r²SCAN+SOC gives Fe6GaGe [P4/mmm] (ε_biax = -1.5% in the (001) plane) a density of states within about 0.2 eV of the Fermi level of 0.417 states/eV per atom, a largest spin moment on one atom of 2.527 μB and a largest orbital moment on one atom, in size of 0.048 μB.
DFT (PBEsol) gives elemental selenium [Pm-3m] a density of states within about 0.2 eV of the Fermi level of 0.499 states/eV per atom and a mean Fermi velocity of 15.80 10⁵ m/s.
DFT (PBEsol) predicts that ordered Ba0.5Sr0.5CoO3 [P4/mmm] (P4/m symmetry prior to optimization) has a density of states within about 0.2 eV of the Fermi level of 0.697 states/eV per atom, a spin polarisation near the Fermi level of -75.28 %, a largest spin moment on one atom of 1.882 μB and an energy relative to the P4/mmm structure of 0.00 meV/atom.
DFT (PBEsol) predicts that Hf4PbC2Se [P-6m2] has a density of states within about 0.2 eV of the Fermi level of 0.306 states/eV per atom.
DFT (r2SCAN) predicts that Nb3V [Cmcm] (uniaxial [001] strain of -3%, laterally clamped) has a density of states within about 0.2 eV of the Fermi level of 1.396 states/eV per atom, an energy relative to the unstrained cell of 13.23 meV/atom and a uniaxial stress, positive in tension of -8.228 GPa.
rev-vdW-DF2 gives Zr3S2Se2Te2 [P-3m1] (+2% biaxial strain in the (0001) plane) a density of states within about 0.2 eV of the Fermi level of 0.198 states/eV per atom, an energy relative to the unstrained cell of 7.527 meV/atom and a mean in-plane stress, positive in tension of 2.229 GPa.
vdW-DF3-opt1 predicts that HfZr5GaSb2 [Amm2] (-3% biaxial strain in the (001) plane, other dimensions held) has a density of states within about 0.2 eV of the Fermi level of 0.331 states/eV per atom.
DFT (r2SCAN) gives MoRuCu [I4mm] a density of states within about 0.2 eV of the Fermi level of 0.892 states/eV per atom and a mean Fermi velocity of 2.581 10⁵ m/s.
DFT (PBEsol) gives WPd4 [I4/m] (remark: doubtful: the average over energy may be far from the value at the Fermi level itself, and can even change the other way) a density of states within about 0.2 eV of the Fermi level of 0.751 states/eV per atom.
DFT (PBEsol) gives Zr4C2AsSe [P-6m2] a density of states within about 0.2 eV of the Fermi level of 0.379 states/eV per atom.
DFT (r2SCAN) predicts that Nb5Se4 [I4/m] has a density of states within about 0.2 eV of the Fermi level of 0.515 states/eV per atom.
DFT (r2SCAN) predicts that WSi [P2_13] (+4.5% strain applied along the [111] axis) has a density of states within about 0.2 eV of the Fermi level of 0.573 states/eV per atom, an energy relative to the unstrained cell of 30.02 meV/atom and a uniaxial stress, positive in tension of 14.61 GPa.
DFT (LDA) gives CaAu2Si2 [I4/mmm] a density of states within about 0.2 eV of the Fermi level of 0.281 states/eV per atom.
optB86b-vdW gives Ti5C2N3 [Immm] a density of states within about 0.2 eV of the Fermi level of 0.364 states/eV per atom.
r²SCAN-L predicts that PtS2F2 [C2/m] (at 3 GPa) has a density of states within about 0.2 eV of the Fermi level of 0.431 states/eV per atom.
DFT (PBEsol) predicts that Co4PtAl3 [P4mm] has a density of states within about 0.2 eV of the Fermi level of 0.609 states/eV per atom, a spin polarisation near the Fermi level of -32.33 % and a largest spin moment on one atom of 1.756 μB.
DFT (r2SCAN) gives Ru3Rh3Al2 [Pmmm] a density of states within about 0.2 eV of the Fermi level of 1.129 states/eV per atom.
hybrid DFT (HSE06) predicts that VAu5Ag2 [I4/mmm] has a density of states within about 0.2 eV of the Fermi level of 0.255 states/eV per atom, a spin polarisation near the Fermi level of 7.33 % and a largest spin moment on one atom of 2.533 μB.
DFT (PBEsol) predicts that WPdNi2Ge2 [P4mm] (+1.12% shear strain between [110] and [001]) has a density of states within about 0.2 eV of the Fermi level of 0.770 states/eV per atom, an energy relative to the unstrained cell of 0.270 meV/atom and a shear stress of 0.578 GPa.
DFT (PBEsol) gives Ba2Cu6In [P-3m1] a density of states within about 0.2 eV of the Fermi level of 0.516 states/eV per atom, an elastic constant C11 of 50.17 GPa, an elastic constant C12 of 59.27 GPa, an elastic constant C13 of 54.30 GPa, an elastic constant C33 of 80.30 GPa and an elastic constant C44 of 28.36 GPa.
PBEsol+SOC gives LaOs2Zn2C [P4/mmm] a density of states within about 0.2 eV of the Fermi level of 0.523 states/eV per atom.
TPSS gives MgHf3N [Pm-3m] a density of states within about 0.2 eV of the Fermi level of 0.561 states/eV per atom.
DFT (PBEsol) predicts that Ni3Co4Ag [Cm] has a density of states within about 0.2 eV of the Fermi level of 1.039 states/eV per atom, a spin polarisation near the Fermi level of -69.79 % and a largest spin moment on one atom of 1.719 μB.
DFT (PBEsol) predicts that YSc2InN [P4/mmm] (ε_biax = +3% in the (100) plane) has a density of states within about 0.2 eV of the Fermi level of 0.509 states/eV per atom, an energy relative to the unstrained cell of 21.87 meV/atom and a mean in-plane stress, positive in tension of 5.952 GPa.